r2SCAN predicts that Ba3Yb2O5Te in P4/mmm, #123 has a net spin moment of 0.00 μB per atom.

HSE06 gives Pb2InSbO6 in R3 a theoretical Eg (direct) of 3.90 eV.

r2SCAN+rVV10 gives (H3O)NaH3IO6 in R3, #146 a density of 3.34 g/cm^3 and a cohesion energy of 3.41 eV atom⁻¹. Experimentally, it has a density of 3.219 g/cm³ (trigonal).

the learned potential PET-MAD, at its own relaxed structure and not DFT's gives Ba3Hg2Cd6Zn4 in I4/mmm, #139 an equilibrium volume predicted by a machine-learned interatomic potential of 25.87 Å3/atom, a formation energy of the structure optimised solely with a machine-learnt potential of -0.327 eV atom⁻¹ and an energy above the hull after geometry optimization with a machine-learning force field alone of 29 meV per atom.

HSE06 gives YMoIBr5 in F222, #22 a theoretical band gap Eg of 3.32 eV.

r2SCAN+rVV10 gives WTe2I in Pmmn, #59 a net spin moment of 0.00 μB per atom.

r2SCAN+rVV10 gives Ca(OH)Cl in P63mc, #186 an atomic volume of 16.0 Å3/atom.

r2SCAN predicts that MnPt(CN)3 in C2/m, #12 has a formation energy from the elements of 0.07 eV atom⁻¹.